Computed values

monoclinic Hf3 Se6 Te2 Zr1 in Cm, No. 8, freestanding sheet, 1-layer by rVV10 (remark: doubtful: the gap is so narrow that the bands may be crossed or inverted) => calculated smallest direct gap 0.070 eV
Co2 Cu1 Ni2, film, in (10-10) orientation,, thickness ≈ 8 Å, indices referred to the ordered cell by PBEsol => lattice parameter a 2.464 Å, b 10.03 Å, average nearest-neighbor distance 2.376 Å, thickness between the outermost atoms 7.544 Å
Sn5S6Se4 in Cm, P substituting for Se (site 3 of 4), 1 in 8 by SCAN+rVV10 (remark: doubtful: it includes the strain energy of another functional's geometry) => substitution energy 1.91 eV
tetragonal Au2 Ba1 Sn2(100) surface in P4/nmm, No. 129, 4.8 Å thick film by LDA (remark: doubtful: it includes the strain energy of another functional's geometry) => surface energy γ 0.90 J/m2
orthorhombic Ba3 O4 Sr1 in Amm2, No. 38 by AM05 => calculated band gap Eg 1.94 eV
rhombohedral Te3 V2 in R-3c, No. 167, neutral Te on the vanadium site, periodic cell with 30 atoms by HSE06 => total magnetization of the cell 1.974 μB, maximum site-projected spin moment 2.370 μB
Mo2 Nb2 Zr1, film, in (001) orientation,, film thickness ~9 Å, plane indexed on the ordered lattice, W replacing the outermost Mo atoms by HSEsol => density of electronic states g(E) within roughly 0.2 eV on either side of the Fermi level 0.902 states/eV per atom
monoclinic Cr5 Mg1 Se5 Te3 in Cm, No. 8 by PBEsol => mean atomic volume 21.4 Å³/atom
V7Co6 in R-3m by HSE06 (remark: doubtful: it includes the strain energy of another functional's geometry) => formation energy 0.16 eV atom⁻¹
Hf3Pd5 in P4/mmm, (110) surface, 4.8 Å film by r2SCAN => density of electronic states g(E) within roughly 0.2 eV on either side of the Fermi level 0.817 states/eV per atom
cubic Mg1 Pt1 Zn1 in F-43m, No. 216 by HSE06 (remark: doubtful) => density of electronic states g(E) within roughly 0.4 eV on either side of the Fermi level 0.303 states/eV per atom
rhombohedral Ba8 Ir1 Sr6 in R-3, No. 148, K at the Ba position (12-fold site), 1-in-16 replacement by PBEsol => density of electronic states g(E) within roughly 0.4 eV on either side of the Fermi level 1.256 states/eV per atom
triclinic Fe1 Li1 O3 in P1, No. 1, neutral O vacancy (site 6 of 6), periodic cell with 30 atoms by GAM (remark: not the ground state) => total magnetization of the cell 18 μB, maximum site-projected spin moment 2.989 μB
Lu2W3O12 in C2/c by PBEsol => formation energy -2.66 eV atom⁻¹
InAuNiSn in C2/m, (010) surface, 6.2 Å film by SOGGA => density of electronic states g(E) within roughly 0.2 eV on either side of the Fermi level 0.534 states/eV per atom
rhombohedral Cu5 Mg1(10-10) surface in R32, No. 155, 6.5 Å thick film by r2SCAN => surface energy γ 1.55 J/m2